Calculated properties

Compound, Symmetry, Method, Remark, Calculated mBJ band gap indirectness (E_dir − Eg) [eV]
NaSbSe2, "Cc, #9", mBJ, -, 0.14
Cs3RbPb4, Pmn21, mBJ, -, 0.13
Cs2GeSi, C2/c, mBJ, -, 0.02
Cs2HgSn, "Cmcm, #63", mBJ, -, 0.00
PbCd2O4, "Pbam, #55", mBJ, -, 0.10
Tm2S3, P-1, mBJ, 4f levels left out, 0.06
CsRbThBr6, "I-4, #82", mBJ, -, 0.00
BiI, "P21/m, #11", mBJ, -, 0.00
Th2GeO2, "P-3m1, #164", mBJ, -, 0.30
half-Heusler LiMgBi, -, mBJ, -, 0.00
CsLuHf2O6, Immm, mBJ, -, 0.04